First-principles data

According to r²SCAN+rVV10, a bilayer of HfSSe (S-Hf-Se from the bottom) on GaSe with its upper layer shifted 7/12 of the cell's long diagonal from AbbA AbC stacking (bottom-up site labels, anion sites upper case, layers lattice-matched by strain, AbbA BcA located at 1/3) (remark: not checked against measurements) has an energy relative to AbbA BcA stacking of 16.96 meV per unit cell, an interlayer spacing between the facing atomic planes of 3.281 Å and an electrostatic potential step (vacuum above minus below) of -61.7 mV. According to r²SCAN+rVV10, a bilayer of PtSSe (S-Pt-Se from the bottom) on GaS midway between AbbA BcA and AbbA CaB stacking (stacking order: bottom → top, anions: uppercase, in-plane lattices: strained to match) (remark: not checked against measurements) has an energy relative to AbbA BcA stacking of 19.18 meV per unit cell, an interlayer spacing between the facing atomic planes of 3.168 Å and an electrostatic potential step (vacuum above minus below) of 586.4 mV.